Computed values

amorphous SiO2 with 4.1 OH per nm², C atom (bonded to 3 H and Al; one of 2 alike) of intact adsorbed AlMe2Cl, coverage 0.69 per nm² by r2SCAN on r2SCAN+rVV10 geometries (remark: one small patch, and a learned potential made the glass; the surface is metastable, as it has a lower form) -> atoms-in-molecules (AIM) charge on C in the ground state -0.74 e, final-state partial charge on C from Bader analysis, including the charge of the core hole -1.38 e, change in adsorbate Bader electron population from the ground state to the core-hole state (overestimates electron transfer) 0.06, difference between the highest and lowest initial-state C 1s shifts of like atoms 0.11 eV